According to Stillinger-Weber (force field), Hg4Se3S (space group P-43m) (remark: without LO-TO splitting) has a top optical phonon of 328 cm-1.
At the PET-OMat-S (machine-learned potential) level, IrCuAl2 (space group P4/mmm) (remark: without LO-TO splitting) shows a top optical phonon of 370 cm-1.
At the PET-MAD-S 1.6 (machine-learned potential) level, YPdIn (space group F-43m) (remark: without LO-TO splitting) shows a top optical phonon of 158 cm-1.
At the PBEsol level, TiSi2O6 (space group #5) (remark: without LO-TO splitting) shows a top optical phonon of 1093 cm-1.
At the PBEsol level, zuktamrurite (FeP2) ((001)-plane biaxial strain: +4.5%, cell clamped out of plane) (remark: without LO-TO splitting) shows a top optical phonon of 425 cm-1.
According to PBE, Al2NAs (space group #31) (remark: without LO-TO splitting) has a top optical phonon of 623 cm-1.
At the GFN1-xTB (tight binding) level, ordered Sn0.5Ge0.25Si0.25 (space group #115) (P = 6 GPa) (remark: without LO-TO splitting) shows a top optical phonon of 387 cm-1.
According to Tersoff (force field), Ge5Si3 (space group P3m1) (-0.8% uniaxial strain along [11-20]) (remark: without LO-TO splitting) has a top optical phonon of 503 cm-1.
At the PET-OMat-S (machine-learned potential) level, Ti5MoAl10 (space group P4mm) (remark: without LO-TO splitting) shows a top optical phonon of 343 cm-1.
According to PBEsol, cuprite Cu2O (remark: without LO-TO splitting) has a top optical phonon of 662 cm-1. Measurements on it find a highest zone-centre phonon of 79 meV (Γ4- (Γ15-) mode).
At the SCAN level, KNaSe (space group #216) (using the RbNaSe cell parameters) (remark: without LO-TO splitting) shows a top optical phonon of 142 cm-1.
At the LDA level, WC-type MoN (remark: without LO-TO splitting) shows a top optical phonon of 528 cm-1.